Calculated properties

With rev-vdW-DF2, we obtain for the point defect In_Ga in B2GaIr5Mg2 (space group P4/mbm, tetragonal) (1/4 substitution) (remark: doubtful) a density of states N(E) averaged over approximately EF ± 0.4 eV of 0.305 states/eV per atom.
Calculations on the (11-20) surface of Li2BaCaP2 (space group P-3m1) (11.0 Å film) with hybrid DFT (HSE06) yield an ionization potential of 3.7 eV.
Calculations on the (10-10) surface of Rb2LiRhBr6 (space group P-3m1) (6.3 Å film) with DFT (PBEsol) yield a γ_surf of 0.1 J/m2.
With r2SCAN-L, we obtain for the point defect Li_Mn in MnTiVW (space group F-43m, cubic) (1/8 substitution) a density of states N(E) averaged over approximately EF ± 0.4 eV of 1.195 states/eV per atom.
Calculations on a neutral S-on-Pt antisite (site 2 of 4) in Pt4S4Se3Te (space group Pm) (24-atom cell) with rVV10 yield a density of states N(E) averaged over approximately EF ± 0.4 eV of 0.253 states/eV per atom.
In the lab, undoped ZnSe0.5Te0.5 (alloy, F-43m) shows a band gap of 2.3 eV. Calculations on the neutral point defect Te_i in ordered ZnSe0.5Te0.5 (space group P3m1, trigonal) (cell size N_atoms = 36) with hybrid DFT (HSE06) yield a calculated widest DOS gap near the Fermi level EF of 1.587 eV and a calculated energy of the lowest unoccupied state relative to the highest occupied state of 1.587 eV.
Calculations on the point defect S_N (4-fold site) in BC3K2N3 (space group Fdd2, orthorhombic) (1/12 substitution) with r2SCAN+D4 yield a net spin magnetization integrated over the cell of 1 μB and a largest atomic spin magnetic moment of 0.320 μB.
Calculations on the neutral point defect V_Tl in F6FeLiTl2 (space group Fm-3m, cubic) (cell size N_atoms = 40) with DFT-LDA yield a calculated widest DOS gap near the Fermi level EF of 1.033 eV and a calculated energy of the lowest unoccupied state relative to the highest occupied state of 0.000 eV.
Calculations on the CuGa2Ni3Zr2 (11-20) surface (space group P3m1, trigonal) (6.1-Å-thick slab) with hybrid DFT (HSE06) yield a calculated E_gap of 0.0 eV.
With SOGGA, we obtain for the CoTi2Zn (110) surface (space group P4/mmm, tetragonal) (4.2-Å-thick slab) a density of states N(E) averaged over approximately EF ± 0.2 eV of 1.433 states/eV per atom.
Calculations on Sr2FeCoN4 (space group Cmc21) with DFT (r2SCAN) yield an average distance d_avg from Co to the 4 nearest atoms of 1.813 angstrom.
With EAM (force field), we obtain for Co2NiPt6 (space group Fmmm, orthorhombic) a G_VRH of 69.76 GPa, an E_VRH of 191.4 GPa, a Poisson's ratio (Voigt–Reuss–Hill average) of 0.372, a longitudinal sound velocity vl (polycrystalline) of 4.316 km/s, a speed of sound (shear waves, polycrystal) of 1.950 km/s and an elastic-constant Debye temperature TD of 274.6 K.
With optPBE-vdW, we obtain for the (110) surface of K3NbSe2Te2 (space group Fmm2) (16.2 Å film) an EA of 3.9 eV.
Calculations on Au2CuPd5 (space group I4/mmm, tetragonal) with HISS yield a density of states N(E) averaged over approximately EF ± 0.4 eV of 0.487 states/eV per atom.
In experiments on HfO3Sr (monoclinic), the formation enthalpy is -1783.6 kJ/mol (298 K). Calculations on HfO3Sr (space group P4/mbm, tetragonal) with DFT-LDA yield a formation energy of -3.8 eV per atom.
With DFT (r2SCAN), we obtain for the neutral point defect O_i in LaO4Sc2 (space group Fd-3m, cubic) (cell size N_atoms = 56) a maximum host-atom displacement of 1.345 angstrom.
With DFT (PBEsol), we obtain for CoFe15 (space group Pm-3m, cubic) a density of states N(E) averaged over approximately EF ± 0.4 eV of 0.904 states/eV per atom, a spin polarization near the Fermi level of 28.98 % and a largest atomic spin magnetic moment of 2.268 μB.
Calculations on the neutral point defect V_Al (site 3 of 4) in Al2InSb3 (space group Pm, monoclinic) (24-atom supercell, referenced to the pure elements) with hybrid DFT (HSE06) (remark: doubtful: it includes the strain energy of another functional's geometry) yield a formation energy of 3.2 eV.
Experimentally, Si2Ti (Fddd) has a work function of 3.95 eV. With DFT (r2SCAN), we obtain for the C49-Si2Ti (110) surface (13.6-Å-thick slab) a work function Φ of 3.4 eV.
Calculations on the Al2GaMg2 (100) surface (space group P2/m, monoclinic) (13.0-Å-thick slab) with vdW-DF (remark: doubtful: it includes the strain energy of another functional's geometry) yield a γ_surf of 0.7 J/m2.
With MACE-MPA-0 (machine-learned potential), we obtain for a neutral Au-on-V antisite in VAu6Ag (space group P4/mmm) (32-atom cell, from the pure elements) a formation energy of -0.4 eV.
Calculations on ordered Na0.125Li0.875O (space group Imm2, orthorhombic) with SCAN+rVV10 (remark: doubtful: it includes the strain energy of another functional's geometry) yield an excess enthalpy over a mechanical mixture of P42/mnm LiO and P42/mnm NaO of 13.69 meV per atom.
Calculations on C4In2P2ScTi7 (space group P3m1, trigonal) (middle dopant–dopant configuration) with r2SCAN+SOC (remark: doubtful: it includes the strain energy of another functional's geometry) yield a binding energy Eb of the defect pair (negative for attraction) of 0.304 eV.
With hybrid DFT (HSE06), we obtain for the BaClN3 (010) surface (space group P21/m, monoclinic) (4.4-Å-thick slab) an EA of 1.6 eV.
With DFT (r2SCAN), we obtain for Ga2SeY2 (space group R-3m, rhombohedral) a mean atomic volume of 22 Å³/atom.
With DFT (PBEsol), we obtain for a neutral Pt vacancy (12-fold site) in Pt5InGe (space group P4/mmm) (28-atom cell, from the pure elements) a formation energy of 0.7 eV.
With hybrid DFT (HSE06), we obtain for the (010) surface of IrPdGe2 (space group Pmn21) (11.1 Å film) (remark: doubtful: it includes the strain energy of another functional's geometry) a γ_surf of 2.0 J/m2.
Calculations on Sr4Cu4ScAl3N4 (space group I4mm) with SOGGA11 yield a calculated E_gap of 0.0 eV.
Calculations on the AlMgPt2 (100) surface (space group I4/mmm, tetragonal) (10.2-Å-thick slab) with DFT-LDA yield a density of states N(E) averaged over approximately EF ± 0.2 eV of 0.423 states/eV per atom.
With DFT-LDA, we obtain for the AuMg3Pd (010) surface (space group Cmcm, orthorhombic) (7.9-Å-thick slab) a work function Φ of 3.4 eV.
Calculations on the point defect Sn_In (10-fold site) in AgAu6In2Sb (space group Cm, monoclinic) (1/6 substitution) with DFT (PBEsol) yield a density of states N(E) averaged over approximately EF ± 0.4 eV of 0.299 states/eV per atom.
Measurements on AlMn (τ, P4/mmm) find an ordered moment of 1.94 μB (for Mn). With BLYP, we obtain for AlMn (space group Pm-3m, cubic) a density of states N(E) averaged over approximately EF ± 0.4 eV of 1.168 states/eV per atom, a spin polarization near the Fermi level of -50.84 % and a largest atomic spin magnetic moment of 2.038 μB.